First-principles data

a-InGaZnO4 at a low density of 5.53 g/cm³, O atom (bonded to 1 In, 1 Ga and 1 Zn; 2.73 Å from the defect) at an O vacancy holding one H (charge +1; as H on metal; the missing O was bonded to 1 In and 2 Ga; nearest metals Ga at 1.8 Å, Ga at 1.8 Å, In at 2.2 Å, Zn at 3.4 Å and In at 3.4 Å)
functional: LAK on r2SCAN geometries
remark: such values missed their lab check; a learned potential made the glass
oxygen-17 quadrupolar coupling C_Q: 5.25 MHz

indium gallium oxide (amorphous, 3 In per 1 Ga), O atom (bonded to 2 In and 1 Ga; 3.19 Å from the defect) at an O vacancy holding one H (charge +1; as H on metal; the missing O was bonded to 3 In and 1 Ga; nearest metals In at 2.1 Å, In at 2.4 Å, In at 2.5 Å, Ga at 3.2 Å and Ga at 3.4 Å)
functional: HSE06 on r2SCAN geometries
remark: such values missed their lab check; a learned potential made the glass; includes a lasting rearrangement of the glass
oxygen-17 quadrupolar coupling C_Q: 5.34 MHz